Computed values

GGA-PBE run on (100)-oriented Mo5Ti surface (space group P2/m, #10), 11.0 Å thick film finished: surface energy = 3.17 J/m2
GGA-PBEsol run on AlBi2GaO6 (space group R3, #146) (remark: doubtful: the cell and its end members may not have kept one structure) finished: energy of mixing from Bi3AlO6 and Ga3AlO6 in the R3 structure = -65.73 meV/atom
rVV10 run on SnGeSSe (space group Pm), sheet, 1 layer (remark: doubtful) finished: electron affinity = 3.24 eV
r2SCAN+D3(BJ) run on CdI2-type platinum dioxide finished: mean electron mass = 0.88 m_e
MEAM (force field) run on Mn3Co (space group Pm-3m) finished: shear modulus (Hill average) = 46.95 GPa, Young's modulus (Hill average) = 128.0 GPa, highest zone-centre vibration of the computed cell = 216.3 cm⁻¹, energy of mixing from Mn and Co in the Fm-3m structure = -57.89 meV/atom, Poisson's ratio (Hill average) = 0.363, longitudinal speed of sound in a polycrystal = 5.288 km/s
GGA-PBE run on silicon (Si), substitutional gallium atom (Ga_Si), 1 of 32 replaced finished: lattice constant a = 5.477 Å, change in volume per atom = 0.466 %
MACE-MPA-0+D3(BJ) (machine-learned potential) run on ordered Sn0.5Si0.5O2 (space group Pmn21, #31) finished: energy of formation = -2.28 eV/atom
GGA-PBE run on InPb4Te5 (space group I4/mmm), (110) surface, 6.4 Å film (remark: doubtful: it includes the strain energy of another functional's geometry) finished: surface energy = 0.12 J/m2
PBE+U run on (110)-oriented chalcopyrite copper gallium diselenide surface, 6.0 Å thick film finished: surface energy = 0.35 J/m2
GGA-PBE run on VSi3C4 (space group P3m1, #156) finished: net moment = 0.07 μB/atom
DFT-LDA run on Ga4AlP5 (space group R3m), (11-20) surface, 7.7 Å film (remark: doubtful: it includes the strain energy of another functional's geometry) finished: surface energy = 1.04 J/m2
GGA-PBEsol run on TiNiSi2 (space group Pmmn), (100) surface, 7.7 Å film finished: mean distance to the nearest neighbour = 2.330 Å, distance between the film's outermost nuclei = 6.120 Å, shortest distance between two atoms = 2.241 Å